DFT results

Calculations on Ac2NiSnO6 (space group P21/c) with r2SCAN+U yield a Ni spin moment magnitude (with SOC) of 1.70 Bohr magnetons.
Calculations on trigonal KNaPuCl6 (space group P-31c) with r2SCAN+U yield a magnetic polarization J of 0.16 T.